First-principles data

| Compound | Space group | System | experimental value | Method | Remark | Result |
|---|---|---|---|---|---|---|
| Sn3C9Si4 | P3m1 | - | - | PET-OMat-S (machine-learned potential) | without LO-TO splitting | maximum zone-center phonon frequency (no LO-TO splitting) 1202 cm⁻¹ |
| CrTiNbN3 | P-3m1 | uniaxial [0001] strain of +3.6% | - | DFT (PBEsol) | - | cell volume per atom 9.5 A^3/atom |
| tetragonal hafnium oxide | - | - | HfO2 (phase not stated): smallest direct gap 5.9 eV | hybrid DFT (HSE06) | - | calculated E_g (direct) 6.478 eV |
| Ge3Si | P3m1 | - | - | DFT (PBE) | - | formation energy from the elements 0.03 eV/atom |
| Al2NP | P3m1 | - | - | DFT (PBE) | - | polycrystalline shear modulus in the Voigt-Reuss-Hill approximation 52.54 GPa; Young's modulus E in the Hill approximation 135.6 GPa; C11 167.6 GPa; C12 81.28 GPa; C13 59.39 GPa; C33 241.1 GPa |
| SrCo2ZrO6 | P4/mmm | under 3 GPa | - | DFT (PBEsol) | doubtful | average DOS within approximately ±0.2 eV of the Fermi level 0.409 states/eV per atom |
| Mo3IrCuAl3 | P3m1 | +2% biaxial strain in the (0001) plane, other dimensions held | - | DFT (PBEsol) | - | average DOS within approximately ±0.2 eV of the Fermi level 0.544 states/eV per atom; E_strained − E_unstrained 14.57 meV atom⁻¹; mean in-plane normal stress in the tension-positive convention 7.301 GPa |
| PbCaTi2O6 | I-42m | - | - | WC | doubtful | effective mass of electrons 0.78 mₑ |
| Cs2InBiBrCl5 | I4mm | -1.5% uniaxial strain along [001] | - | DFT (PBE) | - | directionally averaged hole effective mass (harmonic mean) 0.167 mₑ; E_strained − E_unstrained 0.895 meV atom⁻¹; uniaxial stress (tension positive) -0.450 GPa |
| ScB4Al3N8 | Pm | - | - | DFT (r2SCAN) | - | cell volume per atom 8.7 A^3/atom |
| C15 YFe2 | - | -3% biaxial strain parallel to (111) | - | CHGNet 0.3.0 (machine-learned potential) | - | E_strained − E_unstrained 15.37 meV atom⁻¹; mean in-plane normal stress in the tension-positive convention -5.267 GPa |
| W3MoO12 | Pmm2 | uniaxial [010] strain of +3% | - | hybrid DFT (HSE06) | - | calculated bandgap energy 1.40 eV |
| MgZnO2 | Cm | -1% biaxial strain in the (010) plane | - | DFT-LDA | - | effective mass of electrons 0.26 mₑ |
| SnTaS4 | P3m1 | - | - | r2SCAN+D3(BJ) | - | formation energy from the elements -0.87 eV/atom |
| CoPd2Ni | P2/m | - | - | EAM (force field) | - | bulk modulus B 173 GPa |
| TaMoCo2 | Cmmm | +3.6% shear strain between [001] and [100] | - | DFT (PBEsol) | doubtful: the k-mesh, or the interpolation on it, may be too coarse | average DOS within approximately ±0.2 eV of the Fermi level 0.928 states/eV per atom; average Fermi velocity 3.943 10⁵ m/s |